* MoMg3N4 (space group #31), +1.5% equibiaxial strain in (010), other strain components zero: MS-B86bl (remark: doubtful) electron band mass 2.52 m_e
* silver gallium diselenide (AgGaSe2) (space group #84), using the AuGaSe2 cell parameters: DFT-PBEsol electron band mass 0.78 m_e
* Hg3PbTe4 (space group P-43m): EV93 (remark: doubtful: the gap is so narrow that the bands may be inverted) electron band mass 0.24 m_e
* InSbF6 (space group #12), uniaxial strain ε = -3% along [100]: DFT-r2SCAN electron band mass 0.64 m_e
* C8H6N2S6 (space group #14), at 0.5 GPa: HSE06+D3(BJ) electron band mass 0.66 m_e
* AgRaSF (space group #129), +3% strain along the [001] axis, no transverse cell relaxation: DFT-HSE06 electron band mass 0.29 m_e
* ZnSiSbAs (space group I212121): TASK electron band mass 0.14 m_e
* CuLaSeSO8 (space group #156): DFT-r2SCAN electron band mass 0.62 m_e
* 2H-gallium(II) sulfide: r²SCAN+D4 electron band mass 0.48 m_e
* gamma-nickel(II) orthosilicate: DFT-r2SCAN electron band mass 1.27 m_e
* As4N6O (space group Pnnm): r²SCAN+D4 electron band mass 0.35 m_e
* Ag2SbOF5 (space group #44): mBJ electron band mass 1.04 m_e
* SiC2N4 (space group #224): DFT-r2SCAN electron band mass 1.21 m_e
* MnMgO2 (space group #11): DFT-r2SCAN electron band mass 0.36 m_e
* C6H4F8N2O6 (space group #2), +0.8% (100) biaxial strain: HISS (remark: doubtful) electron band mass 7.77 m_e
* ordered Rb0.5K0.5ScS2 (space group #187): DFT-PBEsol electron band mass 0.66 m_e